{"formula": "Fe2AsN", "sg": "P4/mmm", "xc": "r²SCAN", "largest site-resolved magnetic moment [Bohr magnetons]": 2.59, "magnetisation μ_0M [T]": 0.00, "absolute value of the spin polarization at E_F [%]": 0.00, "energy advantage of parallel spin alignment over the best alternative arrangement [meV per magnetic atom]": -150}
{"formula": "orthorhombic VYLiO4", "sg": "Cmcm, No. 63", "xc": "r²SCAN", "largest site-resolved magnetic moment [Bohr magnetons]": 0.70, "magnetisation μ_0M [T]": 0.00, "energy advantage of parallel spin alignment over the best alternative arrangement [meV per magnetic atom]": -2}
{"formula": "orthorhombic Al2Fe2ZnCu2Te8", "sg": "Cmm2, No. 35", "xc": "r2SCAN+rVV10", "largest site-resolved magnetic moment [Bohr magnetons]": 3.40, "magnetisation μ_0M [T]": 0.00, "energy advantage of parallel spin alignment over the best alternative arrangement [meV per magnetic atom]": -355.5}
{"formula": "trigonal MnSr3Ge4As2", "sg": "P-3m1, No. 164", "xc": "r²SCAN", "largest site-resolved magnetic moment [Bohr magnetons]": 4.06, "magnetisation μ_0M [T]": 0.00, "absolute value of the spin polarization at E_F [%]": 0.00, "energy advantage of parallel spin alignment over the best alternative arrangement [meV per magnetic atom]": -314}
{"formula": "orthorhombic RhMnBiSe4", "sg": "Imma, No. 74", "xc": "r2SCAN+rVV10", "largest site-resolved magnetic moment [Bohr magnetons]": 4.14, "magnetisation μ_0M [T]": 0.00, "absolute value of the spin polarization at E_F [%]": 0.00, "energy advantage of parallel spin alignment over the best alternative arrangement [meV per magnetic atom]": -44}
{"formula": "C15 Laves phase Ir2Ce", "xc": "r²SCAN", "remark": "the magnetic order is undecided", "largest site-resolved magnetic moment [Bohr magnetons]": 0.36, "magnetisation μ_0M [T]": 0.08, "absolute value of the spin polarization at E_F [%]": 4, "energy advantage of parallel spin alignment over the best alternative arrangement [meV per magnetic atom]": 4}
{"formula": "SrFeO(BO3)", "sg": "Pnma", "xc": "r2SCAN+U+rVV10", "largest site-resolved magnetic moment [Bohr magnetons]": 3.86, "magnetisation μ_0M [T]": 0.00, "energy advantage of parallel spin alignment over the best alternative arrangement [meV per magnetic atom]": -68.7}
{"formula": "orthorhombic GaSc2B2", "sg": "Pmma, No. 51", "xc": "r²SCAN", "largest site-resolved magnetic moment [Bohr magnetons]": 0.18, "magnetisation μ_0M [T]": 0.00, "absolute value of the spin polarization at E_F [%]": 0.00, "energy advantage of parallel spin alignment over the best alternative arrangement [meV per magnetic atom]": -5}
{"formula": "monoclinic TaTiO4", "sg": "P2_1/c, No. 14", "xc": "r2SCAN+U", "remark": "the magnetic order is undecided", "largest site-resolved magnetic moment [Bohr magnetons]": 0.67, "magnetisation μ_0M [T]": 0.15, "energy advantage of parallel spin alignment over the best alternative arrangement [meV per magnetic atom]": 0.0}
{"formula": "monoclinic Fe2Zn5Cd2S10", "sg": "P2_1, No. 4", "xc": "r2SCAN+rVV10", "largest site-resolved magnetic moment [Bohr magnetons]": 3.42, "magnetisation μ_0M [T]": 0.00, "energy advantage of parallel spin alignment over the best alternative arrangement [meV per magnetic atom]": -463}
{"formula": "monoclinic CsCeC2N4", "sg": "C2/c, No. 15", "xc": "r²SCAN", "remark": "the magnetic order is undecided", "largest site-resolved magnetic moment [Bohr magnetons]": 0.96, "magnetisation μ_0M [T]": 0.00}
{"formula": "Sc3Hf2Co2Pd4In2Sb3", "sg": "I-4m2", "xc": "r2SCAN+rVV10", "largest site-resolved magnetic moment [Bohr magnetons]": 1.58, "magnetisation μ_0M [T]": 0.00, "absolute value of the spin polarization at E_F [%]": 0.00, "energy advantage of parallel spin alignment over the best alternative arrangement [meV per magnetic atom]": -8}